Simulation summary

Calculations on a sheet of ClPPbSb with PBE (remark: doubtful) yield a work function of 3.80 eV.